Calculated properties

DFT-HSE06 gives the (112̄0) face of Al₂Cu₄Ti₃ (space group P3̄m1) (t_film = 6.4 Å) a WF of 4.2 eV.

DFT-r2SCAN gives neutral V_{Au} in Au₂Pd₆Pt (space group C2/m) (36-atom supercell, elemental reference states) an E_form of 1.4 eV.

DFT (LDA) gives the (100) face of NiIrCaP₂ (space group I4̄m2) (t_film = 7.9 Å) a WF of 4.2 eV.

DFT-HSE06 predicts that the (001) face of Co₈W (space group I4/mmm) (t_film = 7.0 Å) has a net magnetic moment μ of 1.5 Bohr magnetons per atom.